First-principles data

We ran LAK on r2SCAN geometries on an In atom (bonded to 5 O; 3.52 Å from the defect) at interstitial H (charge -1; as H on metal; nearest metals Ga at 1.6 Å, Zn at 1.7 Å, In at 3.3 Å, Ga at 3.4 Å and In at 3.4 Å) in InGaZnO4 in a low-density amorphous state at 5.24 g/cm³ (remark: such values missed their lab check, which had only other elements; a learned potential made the glass; usually not the lowest form at this charge) and found that its quadrupole coupling C_Q of ¹¹⁵In is 337 MHz.